Simulation summary

| crystal | symmetry | case | method | remark | result |
|---|---|---|---|---|---|
| Pd6Ge2S | P-62m | - | HSE12s | - | DOS within ~0.2 eV of E_F 0.293 states/eV per atom |
| CrW3V4 | P4/mmm | (110) facet, film 10.7 angstroms in thickness | HISS | - | DOS within ~0.2 eV of E_F 0.667 states/eV per atom |
| Ga2PdBa2 | C2/m | (010) facet, film 8.6 angstroms in thickness | DFT-PBEsol | - | DOS within ~0.2 eV of E_F 0.876 states/eV per atom |
| Cu2Au3 | C2/m | - | optB88-vdW | - | DOS within ~0.2 eV of E_F 0.287 states/eV per atom |
| PtAu4 | I4/m | - | DFT-PBEsol | - | DOS within ~0.2 eV of E_F 0.329 states/eV per atom |
| MgTi2C | P63/mmc | - | DFT-PBEsol | - | DOS within ~0.2 eV of E_F 0.763 states/eV per atom; G_H 36.04 GPa; VRH Young's modulus 96.73 GPa; elastic stiffness constant C11 234.9 GPa; elastic stiffness constant C12 74.72 GPa; elastic stiffness constant C13 31.45 GPa |
| In4Ag | I4/m | (110) facet, film 14.6 angstroms in thickness | DFT-PBEsol | doubtful: the k-mesh, or the interpolation on it, may be too coarse | DOS within ~0.2 eV of E_F 0.464 states/eV per atom |
| MgCaBa6 | I4/mmm | (100) facet, film 12.7 angstroms in thickness | DFT-PBEsol | - | DOS within ~0.2 eV of E_F 1.569 states/eV per atom |
| Cu4NaS4 | P-3m1 | (11-20) facet, film 3.8 angstroms in thickness | DFT (r2SCAN) | - | DOS within ~0.2 eV of E_F 0.239 states/eV per atom |
| TaNiSi | P-62m | - | hybrid DFT (HSE06) | - | DOS within ~0.2 eV of E_F 0.406 states/eV per atom |
| Ir2Hf2Ca | I4/mmm | (100) facet, film 6.6 angstroms in thickness | optB86b-vdW | - | DOS within ~0.2 eV of E_F 0.824 states/eV per atom |
| Y3RuGa3Ge2 | P-62m | (10-10) surface, 11.9 Å film | MS-PBEl | - | DOS within ~0.2 eV of E_F 0.466 states/eV per atom |
| W3V4 | I4/mmm | - | DFT (r2SCAN) | - | DOS within ~0.2 eV of E_F 0.991 states/eV per atom |
| GaPtTi | P63/mmc | (11-20) facet, film 4.4 angstroms in thickness | DFT-PBEsol | - | DOS within ~0.2 eV of E_F 0.979 states/eV per atom |
| FeSi2 | P4/mmm | - | r2SCAN+rVV10 | - | DOS within ~0.2 eV of E_F 0.380 states/eV per atom; ⟨v_F⟩ 2.590 10⁵ m/s |
| TaTe2 | P-6m2 | nanosheet, 1-layer | rVV10 | - | DOS within ~0.2 eV of E_F 0.983 states/eV per atom |
| Ag2Mg4Sr | P42/mnm | (001) facet, film 11.4 angstroms in thickness | DFT-PBEsol | doubtful | DOS within ~0.2 eV of E_F 0.484 states/eV per atom |
| Al4CuNi2 | Amm2 | (010) facet, film 6.9 angstroms in thickness | DFT (LDA) | - | DOS within ~0.2 eV of E_F 0.471 states/eV per atom |
| Zn8PdCa3 | C2/m | (100) facet, film 8.7 angstroms in thickness | EV93 | - | DOS within ~0.2 eV of E_F 0.498 states/eV per atom |
| YbAuIn2 | Cmcm | - | MS-PBEl | - | DOS within ~0.2 eV of E_F 0.323 states/eV per atom |
| PtCsF6 | R-3m | (11-20) facet, film 4.0 angstroms in thickness | DFT (r2SCAN) | - | DOS within ~0.2 eV of E_F 1.868 states/eV per atom |
| In2ScY2 | P4/mbm | - | r2SCAN+D3(BJ) | - | DOS within ~0.2 eV of E_F 0.776 states/eV per atom |
| PdNi2Zn3 | P4/mmm | (110) surface, 7.8 Å film | GAM | doubtful | DOS within ~0.2 eV of E_F 0.605 states/eV per atom |
| Sc5Si2Te2 | - | slab cut parallel to the (001) plane, around 11 Å in thickness, indices relative to the ordered structure's axes, outermost Sc exchanged for Y | DFT (LDA) | - | DOS within ~0.2 eV of E_F 0.963 states/eV per atom |
| FeSc2Mg | P4/mmm | (110) facet, film 11.0 angstroms in thickness | DFT (r2SCAN) | - | DOS within ~0.2 eV of E_F 0.929 states/eV per atom |
| AlZn5Cu6 | Cmmm | (010) facet, film 18.9 angstroms in thickness | SOGGA | - | DOS within ~0.2 eV of E_F 0.272 states/eV per atom |
| SnGa2Au2Sr | P-3m1 | (11-20) facet, film 6.8 angstroms in thickness | DFT (r2SCAN) | - | DOS within ~0.2 eV of E_F 0.404 states/eV per atom |
| CuBa2O4 | I4/mmm | (001) facet, film 6.4 angstroms in thickness | WC | - | DOS within ~0.2 eV of E_F 0.933 states/eV per atom |
| In2CuLa | Cmcm | - | DFT-PBEsol | - | DOS within ~0.2 eV of E_F 0.410 states/eV per atom; G_H 25.16 GPa; VRH Young's modulus 67.38 GPa; ν_VRH 0.339; polycrystalline longitudinal elastic wave velocity v_l 3.614 km s⁻¹; transverse sound velocity v_t of the polycrystalline aggregate 1.782 km s⁻¹ |
| Ta6W5Al | Immm | (001) surface, 13.6 Å film | DFT (r2SCAN) | - | DOS within ~0.2 eV of E_F 0.703 states/eV per atom |
| Ti2HfSb | Cmcm | - | DFT (LDA) | - | DOS within ~0.2 eV of E_F 0.788 states/eV per atom |
| Co2Sr3O4Cl2 | - | slab cut parallel to the (101) plane, thickness of about 8 Å, with substitution of the outermost Co by Mn | GAM | - | DOS within ~0.2 eV of E_F 0.362 states/eV per atom; spin polarisation in the vicinity of the Fermi level -80.81 %; maximum local spin moment 4.310 μB |